Calculated properties

| formula | space group | theory | mixing energy relative to AuPbSb and AuPbBi in the F-43m structure [meV/atom] |
|---|---|---|---|
| cubic Au4Pb4Bi3Sb (gold lead bismuth antimonide) | #215 | AM05 | -0.216 |